{"formula": "ordered Na₀.₅Li₀.₅Ta₀.₅Nb₀.₅O₃", "sg": "R3", "xc": "MACE-MPA-0 (machine-learned potential)", "V/N [A^3/atom]": 11.8}